DFT results

Calculations on the reaction Se-Se + H2S → Se-SH + H-Se of one molecule with one Se-Se bond in amorphous GeSe2 network (at one 2.34 Å bond picked for a low transition state and for a low product, with the attacked Se bonded to 1 Se and 1 Ge, and the leaving Se to 1 Se and 1 Ge at an angle of 101° to the bond, before the molecule comes) with r2SCAN+rVV10 (remark: a learned potential made the glass) yield a net atomic charge on the attacked Se (Bader) of -0.24 e and a QTAIM charge of the leaving Se atom of -0.21 e.